| formula | symmetry | case | method | remark | result |
|---|---|---|---|---|---|
| bare anatase TiO₂(101) surface | - | band of the Ti-O stretch of O bonded to Hf and two Ti (mixed with the symmetric Hf-O stretch of O bonded to Hf and two Ti; one mode per cell) at the reacting site after the step HfCl4 → HfCl3* + Cl*, 1.2 nm² cell | r2SCAN+rVV10 | such values missed their lab check in r2SCAN+rVV10; the product may have lower forms | ω_harm 684 cm^-1 |
| amorphous Si2N2O with 1.7 NH2, 3.4 OH and 3.4 NH per nm² | - | etch step (*NH)(*O)Si(OH)2 + H2O(g) → (*NH)Si(OH)3 + *OH (H2O breaking the Si-O back bond; once the site has reacted with 1 H2O), at the Si that starts bonded to O at 1.62, O at 1.63, O at 1.66 and N at 1.71 Å, whose 1.66 Å bond breaks, 1.18 nm² cell | r2SCAN+rVV10 | one patch of a glass that a learned potential made; one site of one small amorphous model; the surface is metastable, as it has a lower form | highest occupied level of the slab relative to the vacuum level before reaction -5.32 eV; pre-reaction lowest unoccupied energy level of the slab with respect to vacuum -0.92 eV |
| polar orthorhombic (Pca21) Hf₀.₅Zr₀.₅O₂ with Ba on 6.25% of the cation sites and compensating vacancies on 3.12% of the O sites | - | clamped to the polar phase's (001) plane at -2% biaxial strain, in its own lowest orientation, one quasi-random Hf15Zr15Ba2O62 cell | LDA | not checked against measurements | relative energy with respect to the ferroelectric Pca2_1 film -22.6 meV per formula unit |
| ZnO | - | Cr atom occupying a Zn lattice site, charge +1, spin 3/2, about Cs symmetry, nucleus: Zn with 4 O at 1.95 to 2.05 Å, 3.21 Å from the atom with the most spin | HSE06 | the isotropic part lacks core polarization | ⁶⁷Zn A-tensor principal value closest to zero 1.21 MHz; ⁶⁷Zn HFC tensor eigenvalue of intermediate magnitude 1.24 MHz; ⁶⁷Zn HFC tensor eigenvalue of greatest magnitude 1.77 MHz |
| glassy In₂O₃ | - | O atom (neighbours In at 2.11 Å (which has 6 O), In at 2.13 Å (6 O), In at 2.20 Å (5 O), In at 2.35 Å (6 O); 2.3 Å from the defect) at an O vacancy (charge +2; the missing O was bonded to 4 In; nearest metals In at 2.1 Å, In at 2.3 Å, In at 2.6 Å, In at 2.7 Å and In at 3.3 Å), 1 eV broadening, energy scale calibrated to ZnO's measured peak | r2SCAN with half a core hole | not checked against measurements; a learned potential made the glass | O K-edge σ_abs at peak 1 of 4 1.26 Mb; X-ray absorption cross-section σ at the 2nd of 4 O K-edge peaks 0.73 Mb; photoabsorption cross-section σ at the 3rd of 4 O K-edge peaks 0.85 Mb; photoabsorption cross-section σ at O K-edge peak 4 of 4 0.54 Mb |
| a shorted capacitor of wurtzite GaN (0001) between MoO2-ended SrMoO3(001) electrodes | - | 8 cation planes thick, cubic perovskite SrMoO3 strained to fit the film, abrupt single-domain model, planes counted from the interface that the polarization points away from | r2SCAN+rVV10 | not checked against measurements | mean cation Bader charge q_Bader in cation plane 1 1.60 e; mean cation Bader charge q_Bader in cation plane 2 1.62 e; mean cation Bader charge q_Bader in cation plane 3 1.62 e; mean cation Bader charge q_Bader in cation plane 4 1.62 e; mean cation Bader charge q_Bader in cation plane 5 1.62 e; mean cation Bader charge q_Bader in cation plane 6 1.62 e |
| hydroxylated rutile SnO₂(110) with 4.7 terminal OH and 4.7 bridging OH per nm² | - | reaction O-InCl2* + H2O → O-InCl(OH)* + HCl (co-reactant's ligand exchange; following O-H* + InCl3 → O-InCl2* + HCl; the grafted In is bonded to one O and one OH of the surface), 1.29 nm² cell | r2SCAN+rVV10 | this method missed its lab check on barriers; other bonds change too; sensitive to the slab's thickness | ΔE‡_overall, largest rise from any state to a subsequent one, desorption step included 1.59 eV |
| H₃O⁺-assisted cleavage of the Ge–O bond by HF in water for the GeH(SiH₃)₂-OH cluster model of SiGe | - | 3 further explicit waters, etchant at 1 mol/L, its parts already together, associative path | ωB97M-V/C-PCM//B3LYP-D4 | this method missed its lab check | Gibbs free energy of the first transition state (Ge-F bond formation and H transfer) relative to the separated reactants at 25 °C 10.2 kJ mol⁻¹; ΔG(INT) vs. separated reactants (adduct, 25 °C) 2.5 kJ mol⁻¹; G_rel of the product complex (25 °C, reference: infinitely separated reactants) 4.0 kJ mol⁻¹ |
| Nb₂O₅ with an amorphous structure | - | one triplet O2 molecule, at one cell's bottleneck, in a ring of 6 Nb and 6 O atoms, centred 2.33 Å from the nearest atom of the undisturbed glass, closest contact O to O 2.57 Å | rev-vdW-DF2 on r2SCAN+rVV10 geometries | not checked against measurements; a learned potential made the glass; bonds of the glass change; the search can miss sites where the gas takes an electron or reacts | ETS − E_gas for permeation (TS: highest point of the easiest path through the glass, gas: free-gas reference state) 0.56 eV; migration energy Em (deepest site to the peak of the lowest-barrier path across the glass) 0.85 eV |
| β-Si₃N₄ | - | P–O defect pair (P_Si–Oᵢ), net spin 0 μB at charge +1 and 1 μB at charge 0, in a metastable form at charge 0 | HISS | the pair isn't bound at some charges; the carrier changes its orbital on the way; from an extrapolated curve; such barriers missed their lab check, and real ones can be far lower | ΔEb for electron capture, q = +1 (classical, from potential energy curves along the configuration coordinate) 0.02 eV |
| monoclinic ZrO₂ | - | C–Mg defect pair (C_O–Mg_Zr), charge +1, spin 1/2, on the O site with 3 Zr at a mean 2.09 Å, about C1 symmetry, nucleus: Zr with 6 O at 2.02 to 2.33 Å and 1 C at 2.36 Å, 2.36 Å from the atom with the most spin | PBEsol on HSE06 geometries | this charge is never the stable one | quadrupole interaction constant eQV_zz/h for zirconium-91 34.2 MHz; local spin population from Voronoi analysis 0.099 electrons |
| MgAl2O4 spinel | Fd-3m | Er on Al's site | DD-RSH-CAM | a charge may not be stable; the host's gap may be too wide; the carriers may be the host's own; 4f levels left out | transition level ε(0/-) measured from the VBM 9.05 eV; transition level ε(0/-) measured down from the CBM 0.18 eV |
| amorphous In-Ga-Zn oxide (In:Ga:Zn = 2:1:2) | - | Zn atom (bonded to 4 O; 2.78 Å from the defect) at an O vacancy holding two H (charge +2; as one H on metal and a hydroxyl; the missing O was bonded to 2 In and 1 Zn; nearest metals In at 1.8 Å, Zn at 2.5 Å, Zn at 2.7 Å, In at 2.8 Å and Zn at 3.2 Å) | r²SCAN | such values missed their lab check; a learned potential made the glass; the structure isn't a minimum in HSE06; includes a lasting rearrangement of the glass; the sign means little, as η is near 1 | ⁶⁷Zn quadrupolar coupling constant C_Q 12.2 MHz; EFG asymmetry parameter η 0.99 |
| β-ZrF₄(100) with one ZrF₄ adunit | - | ligand transfer F* + TiCl4 → Cl* + TiFCl3, which hands Cl to the added Zr atom (originally bonded to 6 F; already with 2 Cl in place of as many F), 1.54 nm² cell | HSE06-D3(BJ)//r2SCAN+rVV10 | not checked against measurements | reactant adsorption energy before reaction (negative means binding) -0.86 eV; E(adsorbed products) − E(separated reactants) -0.36 eV |
| C | #227 | Sn–vacancy pair (Sn_C–V_C), charge +1, spin 1/2, about C2h symmetry, nucleus: C with 4 C at 1.51 to 1.56 Å, 1.51 Å from the atom with the most spin, mean of 4 alike | r2SCAN on HSE06 geometries | - | local spin population from Voronoi analysis 0.003 electrons |
| polar orthorhombic (Pca21) Hf₀.₅Zr₀.₅O₂ with Sr on 3.12% of the cation sites and compensating vacancies on 1.56% of the O sites | - | clamped to the polar phase's (111) plane at -1% biaxial strain, in its own lowest orientation, one quasi-random Zr16Hf15SrO63 cell | r2SCAN+rVV10 | - | average Bader charge per Sr atom 1.59 e; average Bader charge per Hf atom 2.72 e; average Bader charge per Zr atom 2.68 e; average Bader charge per O atom -1.35 e |
| Ni3Si | Pm-3m | Ti migration by the interstitial mechanism | r²SCAN | - | QTAIM (Bader) net atomic charge of Ti at the saddle point 1.29 e; transition-state titanium magnetic moment 0 μB; saddle-point relaxation volume 26.8 Å³; d_min(Ti-Ni) at the TS 2.04 Å; d_min(Ti-Si) at the TS 2.33 Å |
| ZrSiO₄ | #141 | La atom occupying a Zr lattice site, net spin 2 μB at charge +1 and 1 μB at charge 0 | HISS | such values missed their lab check | ħω_eff, charge state q = +1, along the +1/0 configuration coordinate 38 meV; Franck–Condon relaxation energy in charge state 0 after a vertical transition from charge state +1 1.51 eV; Huang-Rhys parameter for charge state 0, from the relaxed geometry of charge state +1 31; ħω_eff, charge state q = 0, along the +1/0 configuration coordinate 44 meV; 0 K emission peak width (FWHM) for capture of a CBM electron by the +1 charge state 0.66 eV |
| clean NiAl(110) surface | - | ordered monolayer of the carboxylic acid C11H5F17O2 (R-COOH → RCOO* + ½ H2, R = 1H,1H,2H,2H-perfluorodecyl), 2.89 molecules per nm², 1 per cell | BEEF-vdW on rev-vdW-DF2 geometries | not checked against measurements | SAM formation energy per molecule vs the unfunctionalized surface and gas-phase precursor (negative if exothermic) -2.22 eV; work function Φ of the uncoated substrate 4.91 eV |
| (0001)-oriented SiC (4H polytype) with one OH bonded to each uppermost silicon atom | - | band of the O-H stretch of hydrogen-bonded OH bonded to Si (the highest in wavenumber of 3 such; 3 modes per cell) at the reacting site after the step O-H* + HfCl4 → O-HfCl3* + HCl, 1.0 nm² cell | rev-vdW-DF2 | not checked against measurements; an idealized termination; the product may have lower forms | IR intensity per cell with the field normal to the surface 21 km/mol |
| AlN(10-10), with one F on each top Al and one H on each top N | - | Cl atom (bonded to Al of the surface; accepting an H bond from N) of reacted SiH2Cl2 (split into ClFH2Si (with F from the slab, with no bond to the surface) and Cl (on Al)), coverage 1.08 per nm² | HSE06 ΔSCF on r2SCAN+rVV10 geometries | its lab check passed, but had no case like this; other products may be lower | Cl 2p3/2 binding energy (referenced to the vacuum level of the adsorbate-free surface, calibrated to one measured line) 205.25 eV |
| aqueous conversion of [TaO(C2H3O2)2(OH)2(H2O)]⁻ (distorted octahedral, singlet, ligand bound by 2 carboxyl O) to [Ta(C2H3O2)2(OH)4]⁻ (octahedral, singlet, ligand bound by 2 carboxyl O) | - | balanced by liquid water; ligand, in any protonation state: acetate | r2SCAN-D4/SMD//B3LYP-D4 with no outer waters | not checked against measurements | ΔG°(25 °C) -1.7 kJ mol⁻¹ |
| GaAs | - | Si–vacancy defect pair (Si_Ga–V_Ga), charge -1, spin 1/2, about C1 symmetry, nucleus: Ga with 4 As at 2.45 to 2.48 Å, 2.45 Å from the atom with the most spin | DD-PBE0 on HSE06 geometries | the isotropic part lacks core polarization | ⁶⁹Ga isotropic hyperfine coupling -24.8 MHz; axial hyperfine coupling constant b of ⁶⁹Ga (with A∥ = a + 2b) 4.18 MHz |
| amorphous In-Zn oxide (In:Zn = 5:1) | - | In atom (bonded to 6 O at 2.16 to 2.39 Å), defect-free, quenched sample 4 | r²SCAN | such values missed their lab check, which had only other elements; a learned potential made the glass | nuclear quadrupole interaction constant C_Q(¹¹⁵In) 147 MHz; EFG asymmetry parameter η 0.76 |